Computed values

According to HSE06 at r²SCAN's lattice, the magnesium-carbon pair (Mg_{Hf}–C_{O}) in ordered Hf0.5Zr0.5O2 (Pc) (polar orthorhombic phase, Hf and Zr in alternate (001) planes, charge +2, at a 3-fold site of O, C1 symmetry, local vibrational mode: the highest of 3, mainly a stretch of O-C) (remark: its lab check passed, but had no case like this) has a ν_harm of 1384 1/cm.
At the hybrid DFT (HSE06) level, the sulfur-boron pair (S_{Si}–B_{Si}) in diamond cubic silicon (charge 0, spin 1/2, about C3v symmetry, nucleus: S with 3 Si at 2.32 to 2.33 Å, part of the defect, 3.06 Å from the atom with the most spin) (remark: probably depends on the cell's size) shows an e²Qq/h of ³³S of 20.4 MHz, an asymmetry parameter of the electric-field-gradient (EFG) tensor of 0.00, a N↑ − N↓ in the atom's Voronoi cell of 0.025 electrons, a s-projected spin magnetization within the atom's PAW sphere of 0.025 electrons and a p-orbital spin population in the atom's PAW sphere of -0.009 electrons.
According to hybrid DFT (HSE06), the zinc-zinc pair (Zn_{Ga}–Zn_{Ga}) in IGZO (P2/m) (Ga and Zn ordered in rows, charge -1, spin 1/2, about Cs symmetry, nucleus: O with 1 Ga at 1.88 Å and 2 Zn at 1.94 to 1.97 Å, 2.81 Å from the atom with the most spin, mean of 2 alike) has a p-orbital spin population in the atom's PAW sphere of 0.032 electrons.
At the transition-state theory on optB88-vdW//r²SCAN+rVV10 level, GeH4 adsorbed on Ge(100)-(2×1), with one H on each dimer atom (1.28 nm² cell, gas at 10 Pa) (remark: not checked against measurements) shows a common logarithm of the fraction of sites occupied by the intact molecule at equilibrium at 250 °C, disregarding reactions of -8.1.
According to r²SCAN+rVV10, the reaction MoCl5 → MoCl4* + Cl* at a full inhibitor layer of (dimethylamino)trimethylsilane (bound by SiMe3(NMe2) + H* → SiC3H9* + C2H7N; 2.5 per nm²) on amorphous HfO2 with 6.7 OH per nm² (1.19 nm² cell) (remark: not checked against measurements; one patch of a glass that a learned potential made) has a ΔE‡ relative to the separated reactants of 0.33 eV, an activation energy from the adsorbed state of 1.06 eV, a ΔE‡ shift of the TS level by the inhibitor (inhibited − uninhibited, best site on each) of 2.90 eV and a reaction energy from the separated reactants to the adsorbed products of 0.09 eV.
According to r²SCAN+rVV10, HfCp(NMe2)3 adsorbed on β-Si3N4(0001) with 6.0 OH and 6.0 NH per nm² (molecularly adsorbed at 0.67 per nm²) (remark: the surface is metastable, as it has a lower form; at best metastable, as a reacted form is lower in r2SCAN+rVV10) has a shortest O-H···N hydrogen bond length, from surface H to acceptor N of 1.64 Å, a maximum change in Hf–N bond length upon adsorption of 0.087 Å, a maximum change in Hf–C bond length upon adsorption of -0.086 Å and a maximum change in C–N bond length upon adsorption of 0.021 Å.
According to r²SCAN-D4//ωB97X-D3(BJ), the gas-phase dissociative electron attachment e⁻ + SnH2Et → SnHEt + H⁻ (remark: not checked against measurements) has an Eth (thermochemical, 0 K) of 1.46 eV.
According to PBEsol on HSE06 geometries, the phosphorus-nitrogen pair (P_{Si}–N_{O}) in α-quartz silica (P3_221) (charge +1, spin 1/2, about C1 symmetry, nucleus: O with 1 P at 1.53 Å and 1 Si at 1.68 Å, 2.53 Å from the atom with the most spin) has a ¹⁷O A_iso of -1.22 MHz, an anisotropic ¹⁷O hyperfine coupling constant b (A∥ = a + 2b) of -8.89 MHz, a CQ(¹⁷O) of -6.74 MHz and a N↑ − N↓ in the atom's Voronoi cell of 0.049 electrons.
According to B2GP-PLYP-D3(BJ)//ωB97X-D3(BJ), the gas-phase dissociative ionization e⁻ + NbBr3 → NbBr2⁺ + Br + 2 e⁻ (remark: not checked against measurements) has an Eth (thermochemical, 0 K) of 11.55 eV.
At the DFT-PBEsol level, the surface step with line direction [1-10] on the (110) plane of ruthenium aluminide (Pm-3m) (vicinal (5 5 -1), terrace width = 14.9 Å, step height = 1 layer, unreconstructed, minimum-energy edge termination (PBEsol, midpoint μ), CN_min = 7 (Al), Al excess vs bulk + terraces = 0.5 atoms/period, site: Al with CN = 7, r_cut = 3.09 Å) shows an outward displacement from the bulk position normal to the vicinal surface of -0.15 Å and a mean bond-length relaxation (d − d_bulk)/d_bulk of -2.5 %.
According to DFT (r2SCAN), an O atom (bonded to 2 In and 1 Ga; 3.29 Å from the defect) at interstitial H (charge -1; as H on metal; nearest metals Zn at 1.6 Å, Ga at 1.8 Å, In at 3.1 Å, Ga at 3.2 Å and Ga at 3.2 Å) in amorphous In-Ga-Zn-O (In:Ga:Zn = 1:2:1) (remark: such values missed their lab check; a learned potential made the glass; usually not the lowest form at this charge) has a ¹⁷O quadrupole coupling C_Q (eQV_zz/h) of 5.21 MHz and an EFG tensor asymmetry of 0.54.
At the HSE06 on r²SCAN geometries level, an O atom (bonded to 3 In and 1 Zn; 3.23 Å from the defect) at an O vacancy holding one H (charge -1; as H on metal; the missing O was bonded to 3 In; nearest metals In at 1.5 Å, In at 2.2 Å, Ga at 2.5 Å, In at 2.7 Å and In at 3.5 Å) in amorphous In-Ga-Zn-O (In:Ga:Zn = 3:1:2) (remark: such values missed their lab check; a learned potential made the glass; it may ionize in a larger cell; metals trap two of the electrons, and in HSE06 such forms are almost never as stable as charge +1; includes a lasting rearrangement of the glass) shows a ¹⁷O quadrupole coupling C_Q (eQV_zz/h) of 2.36 MHz.
At the B2GP-PLYP-D3(BJ)//ωB97X-D3(BJ) level, gaseous Sb(NMe2) (name: (dimethylamido)antimony) (remark: not checked against measurements; a ground state's spin is unsure) shows a vertical first electron affinity of 0.86 eV and an EA_adiab of 0.97 eV.
According to r²SCAN+rVV10, the reaction O-H* + MoO2Br2 → O-MoO2Br* + HBr at a full inhibitor layer of acetylacetone (enol) (bound by Hacac + OH* → C5H7O2* + H2O; 3.6 per nm²), less one molecule per cell, on amorphous Al2O3 with 7.2 OH per nm² (1.11 nm² cell) (remark: not checked against measurements; an unconfirmed saddle; one patch of a glass that a learned potential made; the slab has a lower form) has a ΔE‡ relative to the separated reactants of -0.66 eV, an activation energy from the adsorbed state of 0.44 eV and a ΔE‡ shift of the TS level by the inhibitor (inhibited − uninhibited, best site on each) of 0.36 eV.
According to PBE0-D3(BJ), the gas-phase reaction ZrCl(OiPr)3 → Zr(OiPr)3 + Cl has a Zr-L bond length in the reactant (L = leaving ligand, bound through Cl) of 2.398 Å, a total bond order to the leaving ligand (Wiberg-Mayer analysis) of 0.83, a relaxed force constant of the bond that breaks of 195 N/m, a Q_Bader(L), L = leaving ligand, reactant geometry of -0.71 e and an electronic bond dissociation energy without fragment relaxation of 531 kJ mol⁻¹.
At the harmonic transition-state theory on r²SCAN+rVV10//rev-vdW-DF2 level, the dissociation of adsorbed SiCl3CH3 into adsorbed SiCl2CH3 and Cl on Ni(111) (remark: the same calculation in rev-vdW-DF2 missed its lab check on barriers) shows a 200 °C forward rate constant, log10(k/s⁻¹) of 8.2, a 300 °C forward rate constant, log10(k/s⁻¹) of 8.9, a 400 °C forward rate constant, log10(k/s⁻¹) of 9.4, a log10 of the reverse rate constant in s⁻¹ at 300 °C, per site at unit coverages of -6.4 and a log10 γ at 300 °C, γ = reaction probability per gas-surface collision of -2.0.